formula & symmetry & functional & result \\
\hline
β-ZrSi & Cmcm & r²SCAN & elastic constant (C44) 81.8 GPa; elastic constant (C55) 154 GPa; elastic constant (C66) 88.0 GPa \\
Eu₂I₂S & R3̄m & r2SCAN+rVV10 & sizes of spin moments (with spin-orbit coupling, Eu) 6.81 μB; net spin moment (with spin-orbit coupling) 13.96 μB per formula unit \\
strontium yttrium telluride Sr₅YTe₆ & C2/m & r2SCAN+rVV10 & states at the Fermi level per eV per atom of its element (Sr 4d) 0.32; states at the Fermi level per eV per atom of its element (Y 4d) 1.00; states at the Fermi level per eV per atom of its element (Te 5s) 0.001; states at the Fermi level per eV per atom of its element (Te 5p) 0.030 \\
Rb3NdV2O8 & P-3m1 & r²SCAN & mean electron mass 1.50 electron masses \\
magnesium zinc niobium oxide Mg₃₀ZnNbO₃₂ & P4/mmm & HSE & calculated band gap 2.02 eV \\
YAg8 & I4/mmm & r²SCAN & mean Bader basin volume (Y) 14.7 Å³; mean Bader basin volume (Ag) 19.1 Å³ \\
Ti5Rh4Au & Pmmm & r²SCAN & electrons per atom (filled shells, Ti 3d) 2.8; band centre from the Fermi level (filled shells, Ti 3d) -2.34 eV; electrons per atom (filled shells, Rh 4d) 8.3; band centre from the Fermi level (filled shells, Rh 4d) -3.40 eV; electrons per atom (filled shells, Au 5d) 9.6; band centre from the Fermi level (filled shells, Au 5d) -5.31 eV \\
Eu₂MgO₇Si₂ & P4̄2₁m & r²SCAN & electron density of states mass 0.33 m_e; effective density of conduction states at 300 K 4.7e+18 per cm³; distance to the next conduction band of its spin 1.45 eV; distance to the conduction bottom of the other spin 0.29 eV; distance to the next valence band of its spin 0.00 eV \\
calcium manganese iron fluoride CaMnFeF₆ & P4₂nm & r2SCAN+U & hole mass (in the ab plane) 32 m_e; hole mass (along c) 12 m_e \\
AsO₂ & Pc & r2SCAN+rVV10 & calculated least direct gap 4.09 eV \\
rubidium magnesium bromide Rb₂MgBr₄ & I4/mmm & HSE & calculated least direct gap 5.29 eV; calculated band gap with spin-orbit coupling 4.96 eV \\
ScMgNiIr & F-43m & r²SCAN & log moment slope with log volume 5.95; hydrostatic bulk modulus 132 GPa \\
C10H14CoN8O2 & C2/m & r2SCAN+rVV10 shifted to the HSE06 gap & refractive index at 589 nm (at 7° from a) 1.54; refractive index at 589 nm (nearly perpendicular to the ab plane) 1.59; refractive index at 589 nm (along b) 1.77 \\
Na₉Sn₄ intermetallic & P6₃/mmc & HSE & calculated band gap 0.00 eV \\
Pd₄Cu₄Au intermetallic & I4/mmm & r²SCAN & volume 13.8 Å³ per atom \\
GePd₅Si & P4/mmm & r²SCAN & mean Bader charge (Pd) -0.29 e; mean Bader charge (Ge) 0.45 e; mean Bader charge (Si) 1.00 e \\
TaCo2Al5 & I4/mmm & r²SCAN & energy of formation -0.43 eV per atom \\
SrPdCu₂ intermetallic & Pmmn & r²SCAN & absorption of a small sphere in water (400 to 700 nm) 25 μm²/μm³; absorption of a small sphere in water (700 to 1350 nm) 6.7 μm²/μm³ \\
Ti2Fe2RhPtGa2 & P-4m2 & r²SCAN & states at Fermi level with spin-orbit coupling 0.27 per eV per atom \\
La₂Rh₂Zn intermetallic & P4/mbm & r²SCAN & electrons per atom (filled shells, La 5d) 2.3; band centre from the Fermi level (filled shells, La 5d) -2.34 eV; electrons per atom (filled shells, La 4f) 0.2; band centre from the Fermi level (filled shells, La 4f) -1.83 eV; electrons per atom (filled shells, Rh 4d) 8.4; band centre from the Fermi level (filled shells, Rh 4d) -2.24 eV \\
Ti₆NiSn₂ intermetallic & P6̄2m & r²SCAN & mean Bader charge (Ti) 0.98 e; mean Bader charge (Ni) -2.37 e; mean Bader charge (Sn) -1.75 e \\
copper manganese telluride Cu₂MnTe₂ & F4̄3m & r²SCAN & mean spins with what they induce (Mn) 4.91 μB \\
potassium copper iron chloride K₂CuFeCl₆ & Fm3̄m & HSE & sizes of the largest moments within atomic spheres (Fe) 4.04 μB \\
HfTi2As2 & P4/mbm & r²SCAN & volume 16.9 Å³ per atom \\